Computed values

| compound | space group | method | volume [Å³ per atom] |
|---|---|---|---|
| tetragonal Ti$_2$Co$_2$Cu$_2$PbAl | P$\bar{4}$m2, tetragonal | PBEsol | 13.6 |